{"compound": "Mo2C", "space_group": "Pbcn", "system": "interstitial Ag", "method": "optB86b-vdW on r²SCAN geometries", "remark": "not checked against measurements", "E_sol(Ag) vs. bulk Ag [eV]": 6.70}
{"compound": "one C atom on free-standing graphene with a four-atom hole (one C and its three neighbours)", "method": "r²SCAN+rVV10", "remark": "not checked against measurements; roughly relaxed, and needn't be a minimum or a saddle", "energy of the atom held in the neck of the largest channel, relative to the free atom [eV]": -2.61}
{"compound": "hydroxylated α-Al2O3(0001), with 15.3 bridging OH per nm²", "system": "reaction O-H* + CoCp(CO)2 → O-Co(CO)2* + CpH (first ligand exchange), 1.37 nm² cell", "method": "transition-state theory on ωB97M-V//r²SCAN+rVV10", "remark": "r2SCAN+rVV10 missed its lab check on barriers", "log10 of the rate constant in s⁻¹ from the adsorbed state at 100 °C": -25.9, "log10 of the rate constant in s⁻¹ from the adsorbed state at 200 °C": -17.7, "log10 of the rate constant in s⁻¹ from the adsorbed state at 300 °C": -12.4, "log10 of the rate constant in s⁻¹ from the adsorbed state at 400 °C": -8.7}
{"compound": "ligand exchange Zr(N(CH₃)₂)4 + BH₃ → ZrH(N(CH₃)₂)3 + BH₂N(CH₃)₂ in the gas phase", "method": "ωB97M-V//ωB97X-D3(BJ)", "remark": "not checked against measurements; a lower saddle may exist", "TS enthalpy at 298 K relative to separated reactants (singlet pathway, step 2 of 2) [kJ/mol]": -86.5}
{"compound": "CF adsorbed at the bare (1̄11) face of monoclinic ZrO₂", "system": "not dissociated, surface concentration 0.75E14 cm-2", "method": "rev-vdW-DF2//r²SCAN+rVV10", "remark": "not checked against measurements; at best metastable, as a reacted form is lower in r2SCAN+rVV10; a bond of the surface opens", "adsorption energy, negative when adsorption is favourable [eV]": -2.51}
{"compound": "ruthenium aluminide (RuAl)", "space_group": "Pm3̄m", "system": "vacancy-assisted Os migration, on the Al sublattice, in a pair with one Al vacancy", "method": "RPBE on r²SCAN geometries", "remark": "not checked against measurements; an upper bound; a lower path may be missing; activation energies built on it missed their lab check", "E_m (3D) [eV]": 4.09, "energy of the highest solute–vacancy exchange transition state above the lowest-energy solute–vacancy pair [eV]": 2.28}
{"compound": "dissociation of adsorbed HCOOH to adsorbed HCO and OH on the Mo(321) surface with (CH₃)₃CN preadsorbed at a coverage of 3.0 nm⁻²", "system": "slab area 1.67 × 10⁻¹⁴ cm² per cell", "method": "optB88-vdW//rev-vdW-DF2", "remark": "the same calculation in rev-vdW-DF2 missed its lab check on clean surfaces' barriers; the layer rearranges into a lower form than its reference; the layer has a lower arrangement that the search missed; counts from the reactant's rearranged layer; the top may be too high, as its layer is in a higher form than the reactant's; the search may have missed a lower arrangement of the layer", "activation energy from the adsorbed reactant [eV]": 0.36}
{"compound": "reaction AlH(CH3)2* → AlH(CH3)* + CH3* on Al-terminated γ-TiAl(110) precovered with 8.8 Cl per nm²", "system": "slab area 1.37 × 10⁻¹⁴ cm² per cell", "method": "RPBE//rev-vdW-DF2", "remark": "the layer has a lower arrangement that the search missed; the surface itself rearranges; counts from the reactant's rearranged layer; the top may be too high, as its layer is in a higher form than the reactant's; the search may have missed a lower arrangement of the layer; may include a further rebuilding of the surface; the layer is metastable; it binds differently on the clean surface; the clean surface's value is doubtful", "transition-state destabilization relative to the clean surface, both energies referenced to the gas (positive = less stable) [eV]": 1.18}
{"compound": "rhombohedral perovskite lanthanum aluminate", "system": "Mg_Al-Si_Al pair, most stable geometry for each charge state", "method": "DD-r²SCAN", "remark": "rough, as the host's stress is far from linear; the supercell may bias an open shell's anisotropy; not checked against measurements", "lowest of the three principal elastic dipole components, charge +1, Fermi level pinned to the VBM (positive = lattice dilation) [eV]": -3.2, "intermediate principal value of the elastic dipole tensor (positive = expansive) for charge state +1, Fermi level at the VBM [eV]": 6.8, "P_max(q = +1, E_F = E_VBM), largest eigenvalue of the elastic dipole tensor (positive = expansion) [eV]": 7.4}
{"compound": "SiFN(CH₃)₂* → SiN(CH₃)₂* + F* on Si-terminated HfSi(210) (b < c < a)", "method": "rev-vdW-DF2", "length of the breaking Si-F bond in the transition state [Å]": 2.26, "ν‡ (magnitude of the imaginary frequency, fixed slab) [cm⁻¹]": 186, "Bader charge on the adsorbate in the transition state (net) [e]": -0.82, "zero-point energy contribution to the forward activation barrier [eV]": -0.05}
{"compound": "a single Nb adatom at an A step (with a square microfacet) of Cu(111)", "method": "r²SCAN+rVV10", "remark": "this method missed its lab check on barriers; the adatom is metastable, as it's lower once it enters or rearranges the surface", "upper-terrace diffusion barrier (hopping) [eV]": 0.054, "E_a for hopping along the step foot [eV]": 0.258, "energy barrier for an adatom at the upper step edge to hop down to the lower terrace [eV]": 0.909, "additional step-edge barrier for hopping down, taken as descent saddle energy minus terrace saddle energy [eV]": 0.854, "downhill exchange barrier at the step, from the upper edge [eV]": 0.245, "ES barrier for descent by exchange, E_saddle(step) − E_saddle(terrace) [eV]": 0.191}
{"compound": "the reaction cyclo[CCH2CH2CHCHCH2CH2CH]* + O* → cyclo[CCCH2CH2CHCHCH2CH2]* + OH* on Ir(100)", "method": "rev-vdW-DF2", "length of the breaking C-H bond in the transition state [Å]": 1.32, "H-O bond length in the transition state (forming bond) [Å]": 1.32, "ν‡ (magnitude of the imaginary frequency, fixed slab) [cm⁻¹]": 1224, "Bader charge on the adsorbate in the transition state (net) [e]": -0.76, "zero-point energy contribution to the forward activation barrier [eV]": -0.07}